First-principles data

reaction [Ga(OH)₃–OSi(OH)₃]⁻(aq) + HCl(aq) (Ga–O cleavage, Ga silicate cluster model), explicit solvation by 3 extra waters, 1 molar etchant in preassociated form, bond from metal to entering group formed first
functional: ωB97M-V/SMD//B3LYP-D4
remark: this method missed its lab check; includes the metal's uptake of water; the metal may hold too few waters; forms with a further bridge, which can be much lower, were left out
Gibbs energy of the reactant complex relative to the separated reactants (25 °C): -35.7 kJ/mol
Gibbs energy of the intermediate relative to the separated reactants (with the bond whole and a new group other than water on the metal, 25 °C): -47.9 kJ/mol
Gibbs energy of the second transition state relative to the separated reactants (Ga-O breaks and H transfer, 25 °C): -4.1 kJ/mol
Gibbs energy of the product complex relative to the separated reactants (25 °C): -35.0 kJ/mol

gas-phase dissociation Mo(cod)(CO) → Mo(cod) + CO, cod: 1,5-cyclooctadiene
functional: B2GP-PLYP-D3(BJ)//ωB97X-D3(BJ)
remark: not checked against measurements
bond dissociation energy at 0 K: 1.81 eV

gas-phase proton-transfer reaction TiCl₄ + N₂H₄ → Ti(NH₂NH)Cl₃ + HCl
functional: ωB97X-D3(BJ)
reaction entropy at 298 K and 1 bar: -3.9 J/(mol K)
zero-point contribution to the reaction enthalpy: -12.3 kJ/mol

aqueous cleavage of the Si-O bond of Si(CH3)-O at a corner of the cage Si4O6, whose other corners bear H (a cluster model of a low-k organosilicate) by OH⁻, with 3 extra explicit water molecules and 1 M etchant, via an associative route
functional: r²SCAN-D4/SMD//B3LYP-D4
remark: this method missed its lab check
Gibbs energy of the reactant complex relative to the separated reactants (25 °C): 37.3 kJ/mol
Gibbs energy of the first transition state relative to the separated reactants (Si-O forms, 25 °C): 47.9 kJ/mol
Gibbs energy of the intermediate relative to the separated reactants (adduct, 25 °C): 5.5 kJ/mol
Gibbs energy of the second transition state relative to the separated reactants (Si-O breaks, 25 °C): 7.8 kJ/mol
Gibbs energy of the product complex relative to the separated reactants (25 °C): -89.2 kJ/mol

In on Ga's site in free-standing monolayer GaSe
functional: dielectric-dependent range-separated hybrid r²SCAN
remark: the defect holds the carrier little better than the perfect sheet does; a charge is only barely stable; such values missed their lab check
transition level above valence band (0/-1): 3.70 eV
transition level below conduction band (0/-1): 0.04 eV
transition level relative to the vacuum level (0/-1): -3.09 eV

ruthenium [P6₃/mmc, hexagonal], freestanding 1.76-nm-thick (11-20)-oriented thin film, 13-layer slab
functional: PBEsol on rescaled r²SCAN geometries
remark: functionals differ widely on its moments
density of states at the Fermi level: 1.02 states/(eV atom)

gaseous CH2FCF2, name: 1,1,2-trifluoroethyl radical
functional: ωB97M-V//ωB97X-D3(BJ)
change in the cation's energy on relaxing from the neutral's geometry: -1.52 eV
change in the anion's energy on relaxing from the neutral's geometry (the anion is in loosely held pieces): -1.78 eV

In-Ga-Zn oxide (amorphous, 1:1:2 metal atomic ratio), Zn atom (neighbours O at 1.90, 1.96 and 2.00 Å; nearest metal Zn at 2.56 Å; 1.77 Å from the defect) with the most spin in its sphere at an O vacancy (charge +1; the missing O was bonded to 1 In, 1 Ga and 2 Zn; nearest metals Zn at 1.8 Å, Zn at 2.1 Å, In at 2.1 Å, Ga at 2.4 Å and Zn at 3.5 Å)
functional: HSE06 on r²SCAN geometries
remark: not checked against measurements; a learned potential made the glass; it may ionize in a larger cell; the isotropic part lacks core polarization; this form is never the stable one in HSE06
isotropic ⁶⁷Zn hyperfine coupling: 218 MHz
principal ⁶⁷Zn hyperfine value (smallest in size): 206 MHz
principal ⁶⁷Zn hyperfine value (middle in size): 211 MHz
principal ⁶⁷Zn hyperfine value (largest in size): 238 MHz